Simulation summary

MoCu2Ag (space group P4/mmm) / MS-B86bl / average DOS within approximately ±0.2 eV of the Fermi level: 0.503 states/eV per atom / average Fermi velocity: 5.290 10⁵ m/s
dibarium germanate (space group I4/mmm), +1% uniaxial strain along [001] / hybrid DFT (HSE06) / mean ε_trans: -0.251 %
Rb4TeSe (space group P4/mmm) / r²SCAN+D4 / softest optical mode frequency at q = 0 (negative if unstable): 49.92 cm⁻¹ / mean high-frequency relative permittivity: 3.167 / long-wavelength refractive index n∞ averaged over polarisation directions: 1.780 / double refraction (ne − no): 0.003
Sc2PdPtZn (space group Cm) / MACE-MPA-0 (machine-learned potential) / atomic volume: 18.4 Å^3/atom
InAl3AsPSb2 (space group Cm) / SCAN+rVV10 / hole eff. mass (directional harmonic avg.): 0.230 m0 / mixing enthalpy with respect to Cm InAl3As2Sb2 and Cm InAl3P2Sb2: 5.172 meV/atom
CsRb3K2As2 (space group P3m1), +2% uniaxial strain along [0001] / SevenNet-0 (machine-learned potential) / softest optical mode frequency at q = 0 (negative if unstable): 34.15 cm⁻¹
FePtNi (space group I4mm), +0.8% biaxial strain in the (110) plane / DFT (PBEsol) (remark: without LO-TO splitting) / highest Γ-point phonon frequency: 281 cm⁻¹
KLiCdS2 (space group P3m1) / DFT (PBEsol) (remark: without LO-TO splitting) / highest Γ-point phonon frequency: 343 cm⁻¹
Y2S2Se (space group Immm), +2.25% shear strain between [010] and [100] / PBEsol on HSE06 bands + SOC / spherically averaged electron mobility μn (300 K): 54.74 cm² V⁻¹ s⁻¹ / Tr(μh)/3 at T = 300 K: 31.05 cm² V⁻¹ s⁻¹
ordered CdS0.5Se0.5 (space group Pmn21) / PET-OMat-S (machine-learned potential) / atomic volume: 28.0 Å^3/atom
AlB2-type BaGa2 / DFT (r2SCAN) / ρ × λ parallel to the c axis: 67.99 10⁻¹⁶ Ω m²
RhAlCu4 (space group P4/mmm) / HISS / average DOS within approximately ±0.2 eV of the Fermi level: 0.267 states/eV per atom
Ag2MgSiO4 (space group I-42m) / N12 / hole eff. mass (directional harmonic avg.): 2.583 m0
Sr2GaSbO6 (space group I4/m) / DFT (LDA) (remark: doubtful: it includes the strain energy of another functional's geometry) / formation energy per atom: -2.65 eV atom⁻¹
Ta3Co2Cu (space group P-3m1) / DFT (PBEsol) / K0: 218 GPa
Li3PSe4 (space group P-43m) / DFT (PBEsol) (remark: without LO-TO splitting) / highest Γ-point phonon frequency: 462 cm⁻¹
ordered Mg0.5Cd0.5Se (space group R3m) / vdW-DF3-opt2 / theoretical electronic band gap: 1.26 eV
LaInC (space group P4/nmm) / DFT (PBEsol) / atomic volume: 23.3 Å^3/atom
Ca2NI (space group P63/mmc), +3% biaxial strain in the (10-10) plane, other dimensions held / r²SCAN+D3(BJ)-ATM / softest optical mode frequency at q = 0 (negative if unstable): 46.18 cm⁻¹ / mean high-frequency relative permittivity: 5.077 / long-wavelength refractive index n∞ averaged over polarisation directions: 2.253
BiIn2SbTe6 (space group Pm) / r²SCAN+rVV10 / softest optical mode frequency at q = 0 (negative if unstable): 33.49 cm⁻¹
iridium diboride (space group Pmmn) / DFT (PBEsol) / K0: 294 GPa
Hf3Ru2Au (space group P4/mmm) / r²SCAN+rVV10 / atomic volume: 17.6 Å^3/atom
LaAgSb2 (space group P4/nmm) / DFT (r2SCAN) / softest optical mode frequency at q = 0 (negative if unstable): 40.15 cm⁻¹
Mg4RhNi (space group P4/mmm) / SevenNet-l3i5 (machine-learned potential) / softest optical mode frequency at q = 0 (negative if unstable): 55.76 cm⁻¹
In2CoNiSb2 (space group R3m) / hybrid DFT (HSE06) / atomic volume: 19.4 Å^3/atom
W3Te4 (space group P63/m) / hybrid DFT (HSE06) (remark: without LO-TO splitting) / highest Γ-point phonon frequency: 211 cm⁻¹
InGa3P3Sb (space group P3m1), +1.6% biaxial strain in the (11-20) plane, other dimensions held / PET-OMat-S (machine-learned potential) (remark: without LO-TO splitting) / highest Γ-point phonon frequency: 333 cm⁻¹
ordered Ga0.2Al0.8Sb (space group I-4m2) / DFT (PBEsol) / formation energy per atom: -0.10 eV atom⁻¹
ZrSeS (space group P2/m) / MGGAC / theoretical smallest direct gap: 1.274 eV
CaIrMnSi2 (space group I-4m2) / hybrid DFT (HSE06) / formation energy per atom: -0.66 eV atom⁻¹
MgAlB4 (space group P6/mmm) / MACE-MPA-0 (machine-learned potential) / atomic volume: 8.8 Å^3/atom
LaSi2NbO8 (space group I-4m2) / DFT (PBEsol) / long-wavelength refractive index n∞ averaged over polarisation directions: 2.149 / double refraction (ne − no): 0.085